Computed values

crystal, symmetry, method, median energy of the optical transitions [eV]
GaScCl6, C2, TM, 8.555
VNbLu2O8, C2, GGA-PBEsol, 7.016